r2SCAN+rVV10 gives a surface Cl atom (bonded to Ga; level with the surface's top heavy atom; one of 3 alike) of Cl-covered GaN(0001) (3 Cl per 4 topmost Ga) (remark: the slab has an unscreened polarization field) a bond length Cl-Ga of 2.17 Å.